DFT results

r2SCAN predicts that a Zn atom (neighbours O at 1.93, 1.99, 2.02 and 2.03 Å; nearest metal Zn at 3.03 Å; 2.16 Å from the defect) at an O vacancy (charge +2; the missing O was bonded to 2 Ga and 2 Zn; nearest metals Ga at 2.1 Å, Zn at 2.2 Å, Zn at 2.3 Å, Ga at 2.3 Å and In at 3.4 Å) in amorphous InGaZnO4 (cooled at 3 K/ps) (remark: such values missed their lab check; a learned potential made the glass) has a C_Q (e²qQ/h) of ⁶⁷Zn of 23.6 MHz and a quadrupolar asymmetry of 0.33.